formula & space group & method & remark & magnetic moment [Bohr magnetons per atom] \\
\hline
U$_2$TiC$_2$ & C2/m & DFT (r2SCAN) & the magnetic order is undecided & 0.0 \\
AsP & P2$_1$3 & DFT (r2SCAN) & - & 0.0 \\
CuMgOF2 & Pnnm & DFT (r2SCAN) & the magnetic order is undecided & 0.0 \\
BaVAg$_6$ & P2$_1$/m & DFT (r2SCAN) & - & 0.0 \\
V$_2$AuGe & P$\bar{1}$ & DFT (r2SCAN) & - & 0.0 \\
Ni$_4$Si$_3$ & Pnma & DFT (r2SCAN) & - & 0.0 \\
ZnRu$_2$O$_5$ & C2/c & DFT (r2SCAN) & - & 0.0 \\
PrEuTiO$_4$ & Pc & r2SCAN+U & 4f moments left out; the magnetic order is undecided & 1.0 \\
GaRhZrO$_5$ & Pbam & r2SCAN+U & - & 0.0 \\
NaZnAl$_2$N$_3$ & Pbca & DFT (r2SCAN) & - & 0.0 \\
Co2Zn3Sb4 & P21 & r2SCAN+rVV10 & - & 0.0 \\
RbInO2 & I-42d & r2SCAN+rVV10 & - & 0.0 \\
RuInAs$_2$ & P3m1 & r2SCAN+rVV10 & - & 0.0 \\
Y$_2$AgIn$_2$ & P2$_1$/m & DFT (r2SCAN) & the magnetic order is undecided & 0.0 \\
UNb$_3$ & P2$_1$/m & DFT (r2SCAN) & the magnetic order is undecided & 0.1 \\
zinc-blende copper(I) chloride & F$\bar{4}$3m & SCAN & - & 0.0 \\
BaFeN & Cmcm & DFT (r2SCAN) & - & 0.0 \\
ScAl$_3$O$_6$ & Ia$\bar{3}$ & DFT (r2SCAN) & - & 0.0 \\
BiPtO4 & Pna21 & r2SCAN+rVV10 & - & 0.0 \\
Si(SO$_4$)$_2$ & R$\bar{3}$ & r2SCAN+rVV10 & - & 0.0 \\
V6Si4O13F2 & P-1 & r2SCAN+rVV10 & - & 0.0 \\
Y$_2$NF$_3$ & P4$_2$/mcm & DFT (r2SCAN) & - & 0.0 \\
Mg4Si & I4/m & DFT (r2SCAN) & - & 0.0 \\
YCrMoN4 & Cm & DFT (r2SCAN) & the magnetic order is undecided & 0.4 \\
K3SrF5 & Cm & DFT (r2SCAN) & - & 0.0 \\
CuCo$_2$Se$_3$ & P2$_1$/m & r2SCAN+rVV10 & - & 0.0 \\
Li2NiP4O12 & Pnma & hybrid DFT (HSE06) & the magnetic order is undecided & 0.0 \\
TiAg$_5$Hg & P4/nmm & DFT (r2SCAN) & the magnetic order is undecided & 0.0 \\
KNa$_2$Sc$_2$TiSe$_6$ & C2/m & DFT (r2SCAN) & the magnetic order is undecided & 0.0 \\
CuFe$_2$Au$_2$F$_{14}$ & P$\bar{1}$ & r2SCAN+rVV10 & - & 0.0 \\
AgBi2Te4 & C2/m & r2SCAN+rVV10 & - & 0.0 \\
Cu$_2$ZnMn$_3$O$_8$ & P4$_3$32 & HSE06+D3 & - & 0.6 \\